{"formula": "(010) BaMgS2 surface", "sg": "#59", "case": "12.5 Å thick film", "xc": "mBEEF", "CBM depth below vacuum [eV]": 2.25}
{"formula": "RbScS2", "case": "(11-20) slab, roughly 10 angstroms thick", "xc": "HISS", "CBM depth below vacuum [eV]": 1.91}
{"formula": "(110) Tl2Cu2SnSe4 surface", "sg": "#42", "case": "4.0 Å thick film", "xc": "DFT (LDA)", "CBM depth below vacuum [eV]": 4.44}
{"formula": "(110) Ga2AsSb surface", "sg": "#31", "case": "8.1 Å thick film", "xc": "DFT (LDA)", "CBM depth below vacuum [eV]": 4.24}
{"formula": "(100) In4GaAs2Sb3 surface", "sg": "#119", "case": "8.9 Å thick film", "xc": "DFT-r2SCAN", "CBM depth below vacuum [eV]": 4.04}
{"formula": "(11-20) CdHg2Zn2S5 surface", "sg": "#160", "case": "6.0 Å thick film", "xc": "DFT-PBEsol", "CBM depth below vacuum [eV]": 4.30}
{"formula": "(100) MgCdZn3Te5 surface", "sg": "#44", "case": "8.8 Å thick film", "xc": "HSEsol", "CBM depth below vacuum [eV]": 3.32}
{"formula": "(100) In2AlN2As surface", "sg": "#44", "case": "3.7 Å thick film", "xc": "SOGGA", "CBM depth below vacuum [eV]": 3.47}